Computed values

- Ag₂HgSnSeS₃ (Pc): HSE06 magnetic moment 0.00 μ_B/atom
- Pd3Zn (Pm-3m), neutral Zn vacancy, Zn-rich: r²SCAN defect formation energy 2.49 eV
- CaPr2Te4 (P2/m): r²SCAN+rVV10 (remark: 4f moments left out) magnetic moment 0.00 μ_B/atom
- hexagonal perovskite Ba₃ZnRu₂O₉(0001) surface: r²SCAN energy of hydrogen adsorption with the regularized-restored SCAN (r²SCAN) functional -0.93 eV
- SbTe₂(0001) surface (P3̄m1): r²SCAN+rVV10 work function φ 5.20 eV
- CoB (Pnma): r²SCAN+rVV10 E_form -0.30 eV per atom
- willemite-type Zn₂GeO₄: HSE06 computed band-gap energy 4.07 eV [expt.: band gap 4.6 eV (willemite)]
- Ti₈ON₇ (Fm3̄m): r²SCAN specific surface energy of the easiest face in its most favourable termination 1.36 J m-2, work function ϕ of the energetically favoured termination of the easiest-to-form crystal face 2.52 eV
- CeCu₃Al₂ (Cmmm): r²SCAN mean E_vac for a set of vacancies 1.57 eV
- Bi₈Se₉ (R3̄m): r²SCAN+D4 computed band-gap energy 0.00 eV
- Zn₂Mn₂Nb₂O₉ (P3̄c1): HSE06 magnetic moment 0.00 μ_B/atom
- In₃₁RuTe₁₆S₃₂ (Cm): r²SCAN+rVV10 (remark: the magnetic order is undecided) largest atom-resolved magnetic moment 0.47 μ_B, net magnetization 0.00 T, energy of the lowest non-ferromagnetic order relative to the ferromagnetic state 0.0 meV per magnetic atom
- Li₁₃Ni₉O₂₂ (P1̄): r²SCAN (remark: the magnetic order is undecided) largest atom-resolved magnetic moment 0.85 μ_B, net magnetization 0.16 T, unsigned degree of spin polarisation at EF 100 %, energy of the lowest non-ferromagnetic order relative to the ferromagnetic state 1 meV per magnetic atom
- SmTiNi(0 0 1) surface (P4/nmm): r²SCAN NH₃ adsorption energy ΔE_ads in the molecular state from r2SCAN -0.72 eV
- HfBe₂(101̄1) surface (P6/mmm): r²SCAN (remark: on (10−11), with the saddle 0.77 eV below the gas) dissociative adsorption barrier of gas-phase H₂O (r2SCAN) 0.00 eV
- olivine MgNiSiO₄(0 1 0) surface: HSE06, as a correction to r²SCAN+U+rVV10 IP_HSE06 7.25 eV, HSE06 electron affinity 1.66 eV
- Ti₆ZnGa(2 1 1) surface (Pm3̄): r²SCAN surface energy γ 1.96 J m-2
- Cu2ZnSnS4 (Pmn21): r²SCAN+rVV10 shear modulus 31 GPa, Young's modulus (Y) 83 GPa
- Rb3TlAu6Se5 (P-62c): r²SCAN+rVV10 magnetic moment 0.00 μ_B/atom
- Mg3Ta4O12F2 (R-3m): r²SCAN bulk modulus K 139 GPa
- SrGaSn (P6₃/mmc): r²SCAN+rVV10 shear modulus 32 GPa, Young's modulus (Y) 77 GPa
- CaNiAl₄ (Cmcm): r²SCAN mean atomic volume 17.4 Å^3/atom
- Sc₇Ir₂S₂ (Imm2): r²SCAN+rVV10 E_form -1.23 eV per atom
- ThGa₂ (P6/mmm): r²SCAN+rVV10 crystal elongation from the Wulff construction 1, particle flatness (Wulff model) 1.03, Wulff-shape surface energy Σγ_hkl A_hkl/ΣA_hkl 1.455 J m-2, 5 nm particle formation energy -0.484 eV per atom, equilibrium crystal shape (ECS) sphericity Ψ 0.92